With HSE06, we obtain for an O vacancy (charge +1; the missing O was bonded to 1 In, 1 Ga and 2 Zn; nearest metals Ga at 1.9 Å, Zn at 2.0 Å, Zn at 2.3 Å, In at 2.5 Å and Zn at 3.0 Å) in amorphous phase of InGaZnO₄ (3 K/ps quench) (remark: not checked against measurements; a learned potential made the glass) an energy relative to the mean of the two neighbouring charge states (positive if this form is never stable) of 0.87 eV.